## WRu2Ir (space group Cmcm)
MACE-MPA-0 (machine-learned potential) results
energy of formation: -0.2 eV per atom

## MgCe$_6$Sn intermetallic (space group No. 123)
r2SCAN results
remark: doubtful
energy of formation: -0.2 eV per atom

## Au$_4$In$_2$SnSb (gold indium tin antimonide) (space group No. 139)
MACE-MPA-0 (machine-learned potential) results
energy of formation: -0.1 eV per atom

## Bi$_2$As$_2$Se$_4$TeS (space group No. 10)
MS0 results
remark: doubtful: it includes the strain energy of another functional's geometry
energy of formation: -0.1 eV per atom

## CsNa$_2$H$_3$ (cesium sodium hydride) (space group No. 71)
mBEEF results
remark: doubtful: it includes the strain energy of another functional's geometry
energy of formation: -0.3 eV per atom

## La2RhSe (space group R-3m)
OFR2 results
remark: doubtful: it includes the strain energy of another functional's geometry
energy of formation: -1.4 eV per atom

## Y6Ga2O (space group Fm-3m)
vdW-DF2 results
remark: doubtful: it includes the strain energy of another functional's geometry
energy of formation: -0.8 eV per atom

## Ti$_4$TaRu intermetallic (space group No. 12)
vdW-DF3-opt1 results
remark: doubtful: it includes the strain energy of another functional's geometry
energy of formation: -0.3 eV per atom